Simulation summary

BiSbTe3 (C2/m)
functional: PBE+D3(BJ)
E_f: -0.18 eV atom⁻¹

h-Al2Ti
functional: RPBE
remark: doubtful: it includes the strain energy of another functional's geometry
E_f: -0.42 eV atom⁻¹

Pd2Si (I4/mmm), neutral Si interstitial, under +1.5% of biaxial strain in the (001) plane, 24-atom cell, Si-rich
functional: rev-vdW-DF2
remark: doubtful: it includes the strain energy of another functional's geometry
formation enthalpy: 1.82 eV

trigonal YLuO3 (yttrium lutetium oxide) (P3m1, trigonal)
functional: DFT-PBEsol
volume per atom: 12.7 Å³/atom

trigonal Hg2Sb2Te5 (P-3m1, trigonal), neutral F interstitial, 36-atom cell, from the pure elements
functional: PET-MAD-S 1.6 (machine-learned potential)
remark: doubtful: it includes the strain energy of another functional's geometry
formation enthalpy: -1.63 eV

HfTiS2Se2 (Pm), neutral S vacancy (next to 2 Hf and 1 Ti), 24-atom cell, from the pure elements
functional: r2SCAN+D3(BJ)
formation enthalpy: 3.55 eV

zinc-blende AlAs (F-43m, cubic), (1 1 0) face, 6.1 Å film
functional: DFT-PBE
EA: 5.02 eV
lab value: AlAs (zincblende, F-43m): electron affinity = 3.5 eV (298 K)

monoclinic In3GaP4 (indium gallium phosphide) (Pm, monoclinic)
functional: PET-MAD-S 1.6 (machine-learned potential)
Debye temperature Θ_D from the average sound velocity: 315.0 K